Simulation summary

When Y on the Al site (YAl) in α-alumina [R-3c] (charge state q = 0) is calculated with r2SCAN meta-GGA, the yttrium–oxygen distance for the 3 closest oxygen neighbors is 2.06 angstrom, the k_stretch(Y–O) for the 3 nearest O atoms is 15.1 eV/Å², the 4th to 6th shortest Y–O interatomic distance is 2.29 angstrom and the bond-stretching force constant k between Y and its 4th through 6th closest O atoms is 3.7 eV/Å².
When Y on Ga's site in ZnInGaO4 [R3m] (ordered model, neutral) is calculated with DFT (PBEsol), the yttrium–oxygen distance for the 3 closest oxygen neighbors is 2.11 angstrom, the k_stretch(Y–O) for the 3 nearest O atoms is 10.9 eV/Å², the Y–O distance (4th nearest O atom) is 2.17 angstrom, the spring constant along the line from yttrium to the 4th closest oxygen atom is 6.6 eV/Å², the Y–O distance (5th nearest O atom) is 2.19 angstrom and the spring constant along the line from yttrium to the 5th closest oxygen atom is 6.3 eV/Å².